Calculated properties

Σ3 [1-10] asymmetric tilt grain boundary with (55-4)/(-1-18) boundary planes in fcc Cu
functional: r2SCAN
remark: not checked against measurements
work of separation: 2.85 J/m²

the Σ67 (337)[1-10] symmetric tilt grain boundary in fcc Rh
functional: r2SCAN
remark: not checked against measurements; a lower structure may exist; the work of separation may be too high; may not be converged
work of separation: 4.16 J/m²

Σ51 (117)[1-10] symmetric tilt grain boundary in CsCl-type IrAl
functional: PBEsol
remark: not checked against measurements
work of separation: 4.31 J/m²

(211) twin in C54 TiSi2, in the a<b<c setting
functional: r2SCAN
remark: not checked against measurements
work of separation: 2.35 J/m²

Σ25 (430)[001] symmetric tilt grain boundary in fluorite CoSi2
functional: RPBE
remark: not checked against measurements; may include another fault beside the boundary; a lower structure may exist; may depend on the cell's size
work of separation: 2.37 J/m²

Σ35 (513)[11-2] symmetric tilt grain boundary in rock-salt TiC
functional: r2SCAN
remark: not checked against measurements
work of separation: 4.08 J/m²

Σ9 (114)[1-10] symmetric tilt grain boundary in rock-salt TiN
functional: RPBE
remark: not checked against measurements
work of separation: 1.66 J/m²

the bcc Mo(110) / 3.6 Cl atoms per nm² / bcc Mo(110) junction, listed from the bottom up, close-packed rows parallel
functional: RPBE
remark: the same calculation in r2SCAN missed its lab check; an idealized interface
work of separation (at the weakest cut): 2.52 J/m²

the Σ17 (530)[001] symmetric tilt grain boundary in bcc W
functional: RPBE
remark: not checked against measurements
work of separation: 4.41 J/m²

fcc Ir(001)/Ir(001) interface with 6.8 × 10¹⁴ F atoms/cm² between the two sides, from bottom to top, no twist between close-packed directions
functional: PBEsol
remark: the same calculation in r2SCAN missed its lab check; an idealized interface; the parted faces rebuild; a lower structure may exist
work of separation (at the weakest cut): 3.53 J/m²

Σ27 (552)[1-10] symmetric tilt grain boundary in CsCl-type RuAl
functional: RPBE
remark: not checked against measurements
work of separation: 3.12 J/m²

Σ13 (001) twist grain boundary in fcc Al
functional: r2SCAN
remark: not checked against measurements
work of separation: 1.67 J/m²

symmetric Σ19 [1-10] (331) tilt boundary of BCC tantalum
functional: RPBE
remark: not checked against measurements; may depend on the cell's size
work of separation: 3.64 J/m²

the L12 Al3Sc(111) / 3.5 F atoms per nm² / L12 Al3Sc(111) junction, listed from the bottom up, close-packed rows parallel, the two leads aligned
functional: RPBE
remark: the same calculation in r2SCAN missed its lab check; an idealized interface; the parted faces rebuild
work of separation (at the weakest cut): 1.37 J/m²

Σ15 (5-12)[11-2] symmetric tilt grain boundary in fcc Au
functional: r2SCAN
remark: not checked against measurements
work of separation: 1.74 J/m²

(21-31) twin boundary in hcp Ru
functional: RPBE
remark: not checked against measurements
work of separation: 4.26 J/m²